Formula	Symmetry	System	Functional	DOS within ~0.2 eV of E_F [states/eV per atom]
TiRe2S4Se2	#156	at 2 GPa	vdW-DF3-opt2	0.629